Computed values

Compound, Symmetry, System, Functional, Remark, Result, measured
In, Fm-3m, -, r²SCAN, -, incompressibility 44 GPa, In (I4/mmm): bulk modulus 41.1 GPa (300 K)
Si2GeO6, C222, -2.4% biaxial strain in the (001) plane, PBEsol, -, average volume per atom 14.4 Å3/atom, -
Fe2CoPtNi4, Pmm2, +1.5% uniaxial strain parallel to [010], EAM (force field), -, "strain energy E_s 0.701 meV/atom; σ (uniaxial, tension positive) 1.358 GPa", -
In3AlO6, R-3, R3 order with 12% unlike pairs, LDA, doubtful: it includes the strain energy of another functional's geometry, energy measured from that of the R3 ordering with an unlike-pair fraction of 50% 25.97 meV/atom, -